Calculations on Sr<sub>4</sub>PtAu (P4/mmm) with MACE-MPA-0 (machine-learned potential) yield a VRH shear modulus G of 11.57 GPa, an aggregate Young's modulus Y (VRH) of 30.59 GPa, a c<sub>11</sub> of 44.90 GPa, a c<sub>12</sub> of 32.00 GPa, a c<sub>13</sub> of 10.22 GPa and a c<sub>33</sub> of 63.47 GPa. Calculations on AlBiS<sub>2</sub> (P2/c) with PET-OMat-S (machine-learned potential) yield a VRH shear modulus G of 23.10 GPa, an aggregate Young's modulus Y (VRH) of 62.35 GPa, a Poisson's ratio (Hill) of 0.350, a polycrystalline longitudinal elastic wave velocity v<sub>l</sub> of 4.240 km s⁻¹, a polycrystalline shear wave velocity of 2.039 km s⁻¹ and a Debye temperature derived from elastic moduli of 242.0 K. Calculations on Li<sub>6</sub>NO<sub>5</sub>I (F-43m) with SevenNet-l3i5 (machine-learned potential) yield a VRH shear modulus G of 31.78 GPa, an aggregate Young's modulus Y (VRH) of 79.44 GPa, a c<sub>11</sub> of 99.63 GPa, a c<sub>12</sub> of 29.51 GPa, a c<sub>44</sub> of 29.77 GPa and a Poisson's ratio (Hill) of 0.250. With PET-OMAD-S (machine-learned potential), we obtain for InGaBAlSb<sub>4</sub> (Pm) a VRH shear modulus G of 25.62 GPa, an aggregate Young's modulus Y (VRH) of 66.34 GPa, a Poisson's ratio (Hill) of 0.295, a calculated Vickers hardness (empirical relation) of 3.868 GPa, a polycrystalline longitudinal elastic wave velocity v<sub>l</sub> of 4.025 km s⁻¹ and a polycrystalline shear wave velocity of 2.171 km s⁻¹. Calculations on Ti<sub>2</sub>Nb<sub>3</sub>Fe (R-3m) with PET-OMat-S (machine-learned potential) yield a VRH shear modulus G of 59.76 GPa, an aggregate Young's modulus Y (VRH) of 159.2 GPa, a c<sub>11</sub> of 230.1 GPa, a c<sub>12</sub> of 110.4 GPa, a c<sub>13</sub> of 127.4 GPa and a c<sub>33</sub> of 234.8 GPa. Calculations on La<sub>3</sub>YP<sub>4</sub> (Pm-3m) with DFT (r2SCAN) yield a VRH shear modulus G of 50.48 GPa, an aggregate Young's modulus Y (VRH) of 124.7 GPa, a maximum zone-centre vibrational frequency of the computational cell of 241.7 1/cm, an E<sub>mix</sub> (ref. LaP and YP, both Fm-3m) of 37.16 meV/atom, a Poisson's ratio (Hill) of 0.235 and a polycrystalline longitudinal elastic wave velocity v<sub>l</sub> of 5.458 km s⁻¹. Calculations on chalcopyrite LiGaSe<sub>2</sub> with PET-OMat-S+D3(BJ) (machine-learned potential) yield a VRH shear modulus G of 18.98 GPa, an aggregate Young's modulus Y (VRH) of 49.34 GPa, a c<sub>11</sub> of 58.15 GPa, a c<sub>12</sub> of 29.17 GPa, a c<sub>13</sub> of 34.84 GPa and a c<sub>33</sub> of 56.31 GPa. With SG4, we obtain for KInH2 (Cmcm) a VRH shear modulus G of 9.62 GPa, an aggregate Young's modulus Y (VRH) of 23.95 GPa, a maximum zone-centre vibrational frequency of the computational cell of 1471 1/cm, a Poisson's ratio (Hill) of 0.245, a polycrystalline longitudinal elastic wave velocity v<sub>l</sub> of 3.049 km s⁻¹ and a polycrystalline shear wave velocity of 1.773 km s⁻¹. With PET-OMAD-S (machine-learned potential), we obtain for CaAg<sub>3</sub>Si<sub>2</sub> (Cmmm) a VRH shear modulus G of 34.98 GPa, an aggregate Young's modulus Y (VRH) of 92.43 GPa, a Poisson's ratio (Hill) of 0.321, a polycrystalline longitudinal elastic wave velocity v<sub>l</sub> of 4.545 km s⁻¹, a polycrystalline shear wave velocity of 2.332 km s⁻¹ and a Debye temperature derived from elastic moduli of 296.4 K. Calculations on ordered In<sub>0.25</sub>Al<sub>0.75</sub>P<sub>0.75</sub>Sb<sub>0.25</sub> (R3m) with PET-OMAD-S (machine-learned potential) yield a VRH shear modulus G of 31.57 GPa, an aggregate Young's modulus Y (VRH) of 82.03 GPa, a c<sub>11</sub> of 113.8 GPa, a c<sub>12</sub> of 47.54 GPa, a c<sub>13</sub> of 39.92 GPa and a c<sub>33</sub> of 130.4 GPa. Calculations on Cd2Zr2Zn (I4/mmm) with PET-MAD-S 1.6 (machine-learned potential) yield a VRH shear modulus G of 32.43 GPa, an aggregate Young's modulus Y (VRH) of 86.17 GPa, a c<sub>11</sub> of 108.6 GPa, a c<sub>12</sub> of 69.16 GPa, a c<sub>13</sub> of 72.70 GPa and a c<sub>33</sub> of 107.0 GPa. With DFT (PBEsol), we obtain for AgRhS<sub>2</sub> (P-3m1) a VRH shear modulus G of 12.36 GPa, an aggregate Young's modulus Y (VRH) of 35.82 GPa, a c<sub>11</sub> of 169.3 GPa, a c<sub>12</sub> of 95.71 GPa, a c<sub>13</sub> of 94.64 GPa and a c<sub>33</sub> of 143.5 GPa. With MACE-MPA-0 (machine-learned potential), we obtain for Cs2TlIrCl6 (Fm-3m) a VRH shear modulus G of 8.78 GPa, an aggregate Young's modulus Y (VRH) of 23.12 GPa, a c<sub>11</sub> of 44.85 GPa, a c<sub>12</sub> of 9.10 GPa, a c<sub>44</sub> of 5.21 GPa and a Poisson's ratio (Hill) of 0.317. With PET-OMAD-S (machine-learned potential), we obtain for ScHf<sub>2</sub>Ir<sub>3</sub> (P4/mmm) a VRH shear modulus G of 64.53 GPa, an aggregate Young's modulus Y (VRH) of 172.9 GPa, a c<sub>11</sub> of 247.3 GPa, a c<sub>12</sub> of 113.9 GPa, a c<sub>13</sub> of 164.9 GPa and a c<sub>33</sub> of 253.4 GPa. With LDA+SOC, we obtain for ordered MgS<sub>0.25</sub>Te<sub>0.25</sub>Se<sub>0.5</sub> (Amm2) a VRH shear modulus G of 15.29 GPa, an aggregate Young's modulus Y (VRH) of 41.51 GPa, a maximum zone-centre vibrational frequency of the computational cell of 323.6 1/cm, an E<sub>mix</sub> (ref. Mg<sub>4</sub>STe<sub>3</sub> and Mg<sub>4</sub>SSe<sub>3</sub>, both Amm2) of 15.84 meV/atom, a Poisson's ratio (Hill) of 0.358 and a polycrystalline longitudinal elastic wave velocity v<sub>l</sub> of 4.565 km s⁻¹. With PET-OMat-S (machine-learned potential), we obtain for Sc4InGaN6 (C2/m) a VRH shear modulus G of 116.5 GPa, an aggregate Young's modulus Y (VRH) of 289.6 GPa, a Poisson's ratio (Hill) of 0.242, a polycrystalline longitudinal elastic wave velocity v<sub>l</sub> of 7.978 km s⁻¹, a polycrystalline shear wave velocity of 4.653 km s⁻¹ and a Debye temperature derived from elastic moduli of 680.2 K.